Simulation summary

According to r2SCAN, Si: silicon with 1 C, 1 N and 2 H added, and 1 Si removed, in charge state −1, structure 1213b7 has a total energy change from the initial state of -0.49 eV.

At the r2SCAN level, HfO2: the (−111) surface of monoclinic HfO2 with 2 F and 2 H added, and 1 O removed, structure ead333 shows a total energy change from the initial state of -3.33 eV.

At the PBEsol level, SiC: 4H-SiC with 2 Al and 3 C added, and 2 Si removed, in charge state −1, structure 0b7326 shows a total energy change from the initial state of -0.39 eV.

According to r2SCAN, SiO2: α-quartz with 2 N, 1 P and 1 H added, and 1 O and 1 Si removed, in charge state +1, structure fa58e4 has a total energy change from the initial state of -1.94 eV.

According to r2SCAN, Ru: the Ru(0001) surface with 1 C and 1 O added, structure 8f48d9 has a total energy change from the initial state of -1.34 eV.

At the PBEsol level, Al2O3: α-Al2O3 with 1 C, 1 Mg and 2 H added, and 2 Al removed, in charge state +2, structure 9a78b4 shows a total energy change from the initial state of -0.10 eV.

At the PBEsol level, GaN: GaN with 2 N added, in charge state +1, structure b17563 shows a total energy change from the initial state of 0.10 eV.

According to PBEsol, MoSe2: monolayer MoSe2 with 1 Mo, 1 Ti and 1 H added, structure b09f53 has a total energy change from the initial state of -1.58 eV.